## cubic MnV$_{4}$Se$_{8}$ (space group #216)
HSE06 results
calculated band gap E$_{g}$: 1.04 eV

## monoclinic C$_{6}$H$_{4}$Br$_{2}$S (space group #14)
r2SCAN + spin-orbit coupling results
energy separation of the spin-split valence bands: 0.00 meV
valence-band linear Rashba/Dresselhaus spin-splitting coefficient: 0.00 eV Å
conduction band spin-splitting energy: 0.00 meV
k-linear conduction-band spin-splitting coefficient: 0.00 eV Å